DFT results

Calculations on the Zr_Hf-Zr_Hf complex in baddeleyite-type hafnium dioxide (charge -1, spin 1/2, about C1 symmetry, nucleus: Hf with 7 O at 2.05 to 2.24 Å, 3.43 Å from the atom with the most spin) with PBEsol on HSE06 geometries (remark: hardly checked against measurements for such a metal; the isotropic part lacks core polarization) yield an A_iso(¹⁷⁷Hf) of 15.1 MHz and a ¹⁷⁷Hf anisotropic hyperfine parameter b (A∥ = a + 2b) of -0.90 MHz.